According to DFT-r2SCAN, Al segregated at the Σ5 (310)[001] symmetric tilt grain boundary in bcc W (lowest-energy site, one solute atom per 0.79 nm²) has a minimum Al-W distance from the solute of 2.59 angstrom, a net Bader charge of the Al solute of 1.58 e and a Voronoi volume of the Al solute of 16.8 Å3.